First-principles data

According to r²SCAN, AuPt3Fe2 (P4/mmm, no. 123) has an interband ε2 (0.5 eV) of 44, an interband ε2 (0.75 eV) of 28, an interband ε2 (1 eV) of 23, an interband ε2 (1.25 eV) of 26, an interband ε2 (1.5 eV) of 26 and an interband ε2 (2 eV) of 26.
At the r²SCAN level, Al5Zn2Hf (C2/m, no. 12) shows an interband ε2 (3 eV) of 24 and an interband ε2 (5 eV) of 6.4.
According to r²SCAN, ZrHfMg (P4/nmm, no. 129) has an interband ε2 (3 eV) of 14 and an interband ε2 (5 eV) of 5.5.
At the r²SCAN level, W2Ta (C2/m, no. 12) shows an interband ε2 (0.5 eV) of 68, an interband ε2 (0.75 eV) of 42, an interband ε2 (1 eV) of 31, an interband ε2 (1.25 eV) of 30, an interband ε2 (1.5 eV) of 27 and an interband ε2 (2 eV) of 22.